{"compound": "GaSbS3", "system": "sheet", "method": "HSE03", "calculated band gap Eg [eV]": 1.24}
{"compound": "rhombohedral CdCuGeSiO₆", "space_group": "R3, No. 146", "method": "DFT (r2SCAN)", "density of states within about 0.2 eV of the Fermi energy [states/eV per atom]": 0.314, "degree of spin polarisation around EF [%]": -100, "maximum site-projected spin moment [Bohr magnetons]": 0.640}
{"compound": "rhombohedral Y₂O₃", "space_group": "R3̄c, No. 167", "method": "HSE06@PBE", "calculated band gap Eg [eV]": 6.10, "expt.": "Y2O3 (cubic, Ia-3): band gap 5.6 eV"}
{"compound": "hexagonal Co₄NiGe", "space_group": "P6̄m2, No. 187", "system": "at 2.5 GPa", "method": "DFT (LDA)", "net magnetic moment μ [Bohr magnetons per atom]": 0.81}
{"compound": "monoclinic ordered Cd₀.₁₂₅Hg₀.₂₅Zn₀.₆₂₅Se", "space_group": "Pm, No. 6", "system": "on the lattice of CdHg2Zn5S8", "method": "PBE0@PBE", "calculated band gap Eg [eV]": 2.45}
{"compound": "hexagonal InGaO3", "space_group": "P63/mmc", "system": "at 1.5 GPa", "method": "DFT (r2SCAN)", "mh* (harmonic average over directions) [m₀]": 1.596}
{"compound": "tetragonal BaTiO₃", "space_group": "P4mm, No. 99", "system": "+0.75% biaxial strain in the (100) plane", "method": "GLLB-SC", "calculated smallest direct gap [eV]": 4.091, "expt.": "unstrained BaTiO3 (P4mm): smallest direct gap 3.05 eV (298 K, optical absorption)"}
{"compound": "orthorhombic ordered Sr₀.₂₅Ca₀.₇₅Si₂", "space_group": "C222, No. 21", "system": "-3.6% uniaxial strain along [010], other dimensions held", "method": "DFT (r2SCAN)", "density of states within about 0.4 eV of the Fermi energy [states/eV per atom]": 0.266, "strain energy Es [meV per atom]": 15.76, "uniaxial stress (+ tensile, − compressive) [GPa]": -7.028}
{"compound": "trigonal WMo₂VS₈", "space_group": "P3m1, No. 156", "system": "+1.5% biaxial strain in the (0001) plane", "method": "PBE+D3(BJ)", "perpendicular strain ε⊥ along the (0001) normal [%]": -0.492}
{"compound": "tetragonal MgLaScO₄", "space_group": "I4mm, No. 107", "method": "SevenNet-l3i5 (machine-learned potential)", "wavenumber of the lowest-lying optical phonon at the Brillouin zone centre (negative if imaginary) [1/cm]": -215.3}
{"compound": "tetragonal SrBiNO₂", "space_group": "I4/mcm, No. 140", "method": "AM05", "remark": "doubtful", "density of states within about 0.2 eV of the Fermi energy [states/eV per atom]": 0.393}
{"compound": "monoclinic SnGe₂O₆", "space_group": "C2/c, No. 15", "system": "-0.5% biaxial strain in the (001) plane", "method": "PET-MAD-S 1.6 (machine-learned potential)", "remark": "without LO-TO splitting", "highest-frequency Γ mode without LO–TO splitting [1/cm]": 959}
{"compound": "HfSeTe", "space_group": "C2/m", "system": "Cm order with 58% unlike pairs", "method": "PBE+D3(BJ)", "mean atomic volume [Å3/atom]": 26.8}
{"compound": "InGaP2", "space_group": "P3m1", "method": "PET-OMAD-S+D3(BJ) (machine-learned potential)", "mean atomic volume [Å3/atom]": 22.1}
{"compound": "Mo3ZrS8", "space_group": "P-6m2", "method": "r²SCAN+D3(BJ)", "density of states within about 0.4 eV of the Fermi energy [states/eV per atom]": 0.135}
{"compound": "cubic perovskite BaMoO₃", "system": "+1% biaxial strain in the (110) plane", "method": "DFT-PBEsol", "wavenumber of the lowest-lying optical phonon at the Brillouin zone centre (negative if imaginary) [1/cm]": 128.7}
{"compound": "tetragonal ordered AlP₀.₅Sb₀.₅", "space_group": "P4̄m2, No. 115", "system": "on the lattice of Al2AsSb", "method": "MACE-MPA-0 (machine-learned potential)", "elastic modulus C44 [GPa]": 39.50}
{"compound": "La3Ge2N3O4", "space_group": "I-4m2", "method": "PET-OMAD-S (machine-learned potential)", "Voigt–Reuss–Hill shear modulus [GPa]": 104.8, "VRH-averaged elastic modulus E [GPa]": 268.1, "elastic modulus C11 [GPa]": 336.7, "elastic modulus C12 [GPa]": 137.6, "elastic modulus C13 [GPa]": 135.6, "elastic modulus C33 [GPa]": 330.6}
{"compound": "hexagonal Ni", "space_group": "P6₃/mmc, No. 194", "method": "DFT-PBE", "net magnetic moment μ [Bohr magnetons per atom]": 0.64, "expt.": "Ni (fcc, Fm-3m): saturation moment per atom 0.61 μB (0 K)"}
{"compound": "orthorhombic AlB₂N₃", "space_group": "Cmcm, No. 63", "system": "at 4 GPa", "method": "rev-vdW-DF2", "mean atomic volume [Å3/atom]": 9.6}
{"compound": "monoclinic Pr₂Cr₂Co₁₅", "space_group": "C2/m, No. 12", "method": "DFT-PBE", "unit cell dimension a [Å]": 9.424, "lattice constant b [Å]": 8.440, "c [Å]": 6.299, "β (conventional cell) [deg]": 99.20}
{"compound": "hexagonal SnSi₂", "space_group": "P6/mmm, No. 191", "method": "PW91", "density of states within about 0.2 eV of the Fermi energy [states/eV per atom]": 0.593, "mean magnitude of the group velocity on the Fermi surface [10⁵ m/s]": 9.995, "relative energy vs. the P3̄m1 polymorph [meV per atom]": 247.4}
{"compound": "monoclinic CaCrSiO₅", "space_group": "C2/c, No. 15", "method": "DFT (r2SCAN)", "net magnetic moment μ [Bohr magnetons per atom]": 0.25}
{"compound": "tetragonal BaPbRu₂O₆", "space_group": "I4̄2m, No. 121", "method": "SevenNet-l3i5 (machine-learned potential)", "mean atomic volume [Å3/atom]": 13.1}